DFT results

pristine (101̄0) facet of β-phase Si₃N₄, surface Si atom (bonded to 3 N, and to S of the adsorbate; 0.3 Å above the adsorbate-free surface's top heavy atom) beside intact adsorbed EtSH, coverage 0.76 × 10¹⁴ cm⁻² by r²SCAN+rVV10 => shortest Si-N bond distance 1.66 angstrom, max. Si-N bond distance 1.69 angstrom, Si(surface)-S(adsorbate) bond distance 2.29 angstrom